First-principles data

1. the gas-phase protolysis ScCl3 + CH3OH → Sc(CH3O)Cl2 + HCl: ωB97M-V//ωB97X-D3(BJ) (remark: this method missed its lab check on transition metals' reaction enthalpies) Gibbs energy of reaction at 100 °C and 1 bar 10.3 kJ/mol, Gibbs energy of reaction at 200 °C and 1 bar 11.1 kJ/mol, Gibbs energy of reaction at 300 °C and 1 bar 11.8 kJ/mol, Gibbs energy of reaction at 400 °C and 1 bar 12.5 kJ/mol